Computed values

PET-OMat-S (machine-learned potential) run on LaRhGa4Si2 (P4/mmm) finished: Hill shear modulus = 39.82 GPa, E_VRH = 103.4 GPa, elastic stiffness c11 = 126.1 GPa, elastic stiffness c12 = 66.32 GPa, elastic stiffness c13 = 63.31 GPa, elastic stiffness c33 = 132.2 GPa
PET-OMat-S (machine-learned potential) run on Au3Cu3Ga (P63/m) finished: Hill shear modulus = 20.92 GPa, E_VRH = 59.55 GPa, elastic stiffness c11 = 159.2 GPa, elastic stiffness c12 = 123.3 GPa, elastic stiffness c13 = 103.3 GPa, elastic stiffness c33 = 181.7 GPa